- PtAu3 [Pmm2, #25], neutral gold vacancy (site 3 of 3), 32-atom host supercell, Pt-rich regime: r2SCAN+rVV10 formation energy E_f 0.94 eV
- ordered Sr0.5Ca0.5Bi3 [P4/mmm, #123], neutral bismuth-on-calcium antisite, 32-atom cell, chemical potentials of the pure elements: MS1 (remark: doubtful: it includes the strain energy of another functional's geometry) formation energy E_f 2.98 eV
- HfTi4Al2C3 [R-3m, #166], neutral aluminum-on-carbon antisite (next to 6 Ti), 40-atom cell, chemical potentials of the pure elements: r2SCAN+SOC (remark: doubtful: it includes the strain energy of another functional's geometry) formation energy E_f 5.91 eV
- Sn3Ge9Si2 [P1, #1], neutral silicon-on-tin antisite (site 1 of 3), 28-atom cell, chemical potentials of the pure elements: optPBE-vdW (remark: doubtful: it includes the strain energy of another functional's geometry) formation energy E_f -0.24 eV
- UBiTe [P4/nmm, #129], neutral uranium vacancy, 24-atom cell, chemical potentials of the pure elements: MACE-MPA-0 (machine-learned potential) formation energy E_f 0.85 eV
- BiIn2SbTe6, neutral indium-on-tellurium antisite (site 4 of 6) in a sheet, 20-atom cell, chemical potentials of the pure elements: PET-OMat-S (machine-learned potential) formation energy E_f 1.33 eV
- TiCrAl6 [P4/mmm], neutral Cr vacancy, 32-atom cell, from the pure elements: PBEsol formation energy E_f 1.02 eV
- Ca2ZrPd9 [P4/mmm, #123], neutral palladium vacancy (site 2 of 4), 24-atom cell, chemical potentials of the pure elements: TM (remark: doubtful: it includes the strain energy of another functional's geometry) formation energy E_f 1.17 eV